DFT results

Crystal, Symmetry, Functional, Result
cubic Mn3Fe, Pm-3m, r2SCAN, C44 210.2 GPa; VRH Poisson's ratio 0.291; v_L (polycrystal) 7.594 km/s; transverse elastic wave velocity in the polycrystal 4.120 km/s; Debye temperature Θ_D from the average sound velocity 628.9 K
rhombohedral TaHfMoP3, R3, PET-OMAD-S (machine-learned potential), C44 179.3 GPa; VRH Poisson's ratio 0.247; v_L (polycrystal) 5.876 km/s; transverse elastic wave velocity in the polycrystal 3.407 km/s; Debye temperature Θ_D from the average sound velocity 450.0 K
TaWCr2, Fm-3m, LDA, C44 86.89 GPa; VRH Poisson's ratio 0.324; v_L (polycrystal) 5.513 km/s; transverse elastic wave velocity in the polycrystal 2.811 km/s; Debye temperature Θ_D from the average sound velocity 393.4 K
tetragonal PdNiAuSn, I-4m2, SevenNet-0 (machine-learned potential), C44 17.63 GPa; VRH Poisson's ratio 0.463; v_L (polycrystal) 3.481 km/s; transverse elastic wave velocity in the polycrystal 0.915 km/s; Debye temperature Θ_D from the average sound velocity 122.6 K
ZnAl6SnN8, P-42m, PET-OMat-S (machine-learned potential), C44 146.3 GPa; VRH Poisson's ratio 0.248; v_L (polycrystal) 8.701 km/s; transverse elastic wave velocity in the polycrystal 5.035 km/s; Debye temperature Θ_D from the average sound velocity 738.8 K
tetragonal TaNbSn, I4mm, PET-OMat-S (machine-learned potential), C44 90.85 GPa; VRH Poisson's ratio 0.285; v_L (polycrystal) 4.768 km/s; transverse elastic wave velocity in the polycrystal 2.616 km/s; Debye temperature Θ_D from the average sound velocity 323.5 K
rhombohedral InAl4P3As2, R3m, GFN1-xTB (tight binding), C44 22.01 GPa; VRH Poisson's ratio 0.321; empirical Vickers hardness estimate 4.116 GPa; v_L (polycrystal) 5.479 km/s; transverse elastic wave velocity in the polycrystal 2.814 km/s; Debye temperature Θ_D from the average sound velocity 332.6 K
rhombohedral RbCa2O6I, R-3, SevenNet-l3i5 (machine-learned potential), C44 30.58 GPa; highest Gamma-point phonon wavenumber of the calculated cell 687.1 cm^-1; VRH Poisson's ratio 0.273; v_L (polycrystal) 5.128 km/s; transverse elastic wave velocity in the polycrystal 2.867 km/s; Debye temperature Θ_D from the average sound velocity 374.9 K
tetragonal ScTa3Nb4, P4/mmm, PET-OMat-S (machine-learned potential), C44 12.77 GPa; VRH Poisson's ratio 0.440; v_L (polycrystal) 3.970 km/s; transverse elastic wave velocity in the polycrystal 1.296 km/s; Debye temperature Θ_D from the average sound velocity 165.3 K
rhombohedral NaAlSe2, R3m, PET-OMat-S (machine-learned potential), C44 13.49 GPa; VRH Poisson's ratio 0.289; v_L (polycrystal) 4.358 km/s; transverse elastic wave velocity in the polycrystal 2.374 km/s; Debye temperature Θ_D from the average sound velocity 282.6 K
Hf4AlB2Te, P-6m2, MACE-MPA-0 (machine-learned potential), C44 96.31 GPa; VRH Poisson's ratio 0.274; v_L (polycrystal) 4.808 km/s; transverse elastic wave velocity in the polycrystal 2.683 km/s; Debye temperature Θ_D from the average sound velocity 337.9 K
tetragonal Co2AlSi, P4/mmm, SevenNet-0 (machine-learned potential), C44 103.2 GPa; VRH Poisson's ratio 0.326; v_L (polycrystal) 6.213 km/s; transverse elastic wave velocity in the polycrystal 3.160 km/s; Debye temperature Θ_D from the average sound velocity 470.8 K
CuLa2N2, I4/mmm, PET-MAD-S 1.6 (machine-learned potential), C44 32.24 GPa; VRH Poisson's ratio 0.300; v_L (polycrystal) 4.875 km/s; transverse elastic wave velocity in the polycrystal 2.606 km/s; Debye temperature Θ_D from the average sound velocity 335.4 K
hexagonal K3As, P63/mmc, PBEsol, C44 5.25 GPa; VRH Poisson's ratio 0.292; v_L (polycrystal) 3.275 km/s; transverse elastic wave velocity in the polycrystal 1.775 km/s; Debye temperature Θ_D from the average sound velocity 177.7 K
tetragonal BeCd2S2Se, I-4m2, PET-OMAD-S (machine-learned potential), C44 16.87 GPa; VRH Poisson's ratio 0.369; v_L (polycrystal) 4.340 km/s; transverse elastic wave velocity in the polycrystal 1.980 km/s; Debye temperature Θ_D from the average sound velocity 238.2 K
Ti2AuAgAl2, P-6m2, PET-OMAD-S (machine-learned potential), C44 43.70 GPa; VRH Poisson's ratio 0.310; v_L (polycrystal) 5.004 km/s; transverse elastic wave velocity in the polycrystal 2.624 km/s; Debye temperature Θ_D from the average sound velocity 346.8 K